Computed values

crystal; space group; method; result
Ca₆P₂NCl₃; C2/m; DFT-r2SCAN; "minimum Ca–N interatomic distance 2.49 angstrom; minimum Ca–P interatomic distance 2.79 angstrom; minimum Ca–Cl interatomic distance 2.93 angstrom"
CaGd₂Te₄ (calcium gadolinium telluride); P2/m; r2SCAN+rVV10; "minimum Gd–Te interatomic distance 3.05 angstrom; minimum Ca–Te interatomic distance 3.12 angstrom"
Cs₃Pm₂SmTe₆ (cesium promethium samarium telluride); C2/m; r2SCAN+rVV10; "minimum Sm–Te interatomic distance 3.16 angstrom; minimum Pm–Te interatomic distance 3.17 angstrom; minimum Cs–Te interatomic distance 3.78 angstrom"
TlMnAlF₆ (thallium manganese aluminum fluoride); P312; r2SCAN+U; "minimum Al–F interatomic distance 1.82 angstrom; minimum Mn–F interatomic distance 2.12 angstrom; minimum Tl–F interatomic distance 2.80 angstrom"
AgBi6O4(PO4)4; P-1; DFT-r2SCAN; "minimum P–O interatomic distance 1.53 angstrom; minimum Bi–O interatomic distance 2.07 angstrom; minimum Ag–O interatomic distance 2.22 angstrom"
Sr₆Bi₂AsP; P2₁/c; r2SCAN+rVV10; "minimum Sr–P interatomic distance 2.97 angstrom; minimum Sr–As interatomic distance 3.02 angstrom; minimum Sr–Bi interatomic distance 3.37 angstrom"
BaAu₂Al₂ intermetallic; I4/mmm; DFT-r2SCAN; "minimum Au–Al interatomic distance 2.59 angstrom; minimum Ba–Au interatomic distance 3.55 angstrom"
Ba₂PtBi₆ intermetallic; P3̄m1; r2SCAN+rVV10; "minimum Pt–Bi interatomic distance 2.83 angstrom; minimum Ba–Bi interatomic distance 3.66 angstrom"